CoO₂ [C2/m] by r2SCAN+U+rVV10 → density-of-states mass m_d* for holes 3.9 m_0, effective DOS N_v (T = 300 K) 1.9e+20 cm^-3, separation of the two highest valence bands in the VBM spin channel 0.14 eV
Ca₃Rh₆Ge₅ [Pmmn] by r2SCAN → occupation n_4d per Rh atom 8.5, rhodium 4d band centre (filled states only, Fermi level at zero) -2.71 eV, occupation n_4s per Ge atom 1.5, germanium 4s band centre (filled states only, Fermi level at zero) -9.14 eV, occupation n_4p per Ge atom 2.9, germanium 4p band centre (filled states only, Fermi level at zero) -3.43 eV
CaY₆Se₈ [Fm3̄m] by r2SCAN+rVV10 → imaginary part of the interband dielectric function at 3 eV 0.33, imaginary part of the interband dielectric function at 5 eV 7.0
EuNi₂Si₂ [I4/mmm] by r2SCAN → average Bader charge of Eu 1.38 e, average Bader charge of Ni -0.52 e, average Bader charge of Si -0.17 e
MgPd₄Sn₃ [I4/mmm] by r2SCAN → mean atomic volume 18 Å³ per atom
Ti₄AlSi₇ [I4̄m2] by r2SCAN → imaginary part of the interband dielectric function at 0.5 eV 29, imaginary part of the interband dielectric function at 0.75 eV 33, imaginary part of the interband dielectric function at 1 eV 34, imaginary part of the interband dielectric function at 1.25 eV 33, imaginary part of the interband dielectric function at 1.5 eV 22, imaginary part of the interband dielectric function at 2 eV 28
Cs₂Cu₂P₆O₁₈·8H₂O [P1̄] by r2SCAN+U → computed min. direct gap 2.84 eV
TlNpTiO₆ [P312] by r2SCAN → VB1–VB2 splitting 0.53 eV